DFT results

r2SCAN run on Zn at the bcc Mo Σ13 (431)[-111] symmetric tilt boundary, 1.01 nm² per solute atom (remark: not checked against measurements) finished: free-surface segregation energy, ΔE_seg^FS, relative to substitutional solute in bulk Mo, for the lowest-energy site on either fracture surface (negative = segregation favored) = -1.40 eV
r2SCAN run on Pt at the coincidence-site interface joining Mo(001) to TiN(001), interfacial solute density of one atom per 0.79 nm², 8:9 surface cells in coincidence at 45°, TiN side strained by -0.7% and -0.7% (remark: not checked against measurements; an idealized interface, with no sites tried inside the TiN) finished: free-surface segregation energy of a substitutional solute in molybdenum, segregated to the Mo fracture surface (negative if bound) = -1.84 eV